We ran HSE06 hybrid DFT on a Tc interstitial defect (Tc_i) in diamond cubic silicon (charge 0, spin 1/2, about D2d symmetry, nucleus: Tc with 10 Si at 2.43 to 2.74 Å, part of the defect and with the most spin) (remark: transition-metal guests' couplings missed their lab check; sensitive to the k-mesh; the orbital term is left out, and may be large) and found that its isotropic ⁹⁹Tc hyperfine coupling a is -186 MHz and its axial ⁹⁹Tc hyperfine coupling b (A∥ = a + 2b) is -63.1 MHz.